NaAcPo2 (space group R-3m) by HSE03 → theoretical minimum vertical band gap 2.154 eV
(100) tetragonal TlAuS2 surface (space group P4/mbm, no. 127), 7.4 Å thick by hybrid DFT (HSE06) → theoretical minimum vertical band gap 1.695 eV
rhombohedral TlLaSeTe (space group R3m, no. 160) by HSE12s+SOC → theoretical minimum vertical band gap 2.255 eV, hole effective mass (harmonic mean over directions) 0.261 m_0
(001) orthorhombic Ag2RaSiSe4 surface (space group I222, no. 23), 8.4 Å thick by hybrid DFT (HSE06) → theoretical minimum vertical band gap 2.578 eV